Computed values

formula & case & theory & remark & isotropic 33S hyperfine splitting constant of the atom bearing the most spin density, in the 0 charge state [MHz] \\
\hline
Si dangling bond (backed by three O) with added S near the interface of SiO2 on Si0.75Ge0.25(110) strained to Si & 4.3 Å into the amorphous SiO2 from interface 2 & HSE06 hybrid DFT & one site in one model; this method missed its lab check & 13.7 \\